Q: What does r²SCAN shifted to the HSE06 gap give for PdNb2O6 [C2/c]?
A: The onset of direct absorption at 1 per μm is 2.83 eV, the calculated onset above band gap is 0.21 eV, the onset of direct absorption at 10 per μm is 2.97 eV, the direct absorption at 589 nm is 0.00 per μm and the efficiency of an ideal solar cell 0.5 μm thick by direct absorption is 6.3 %.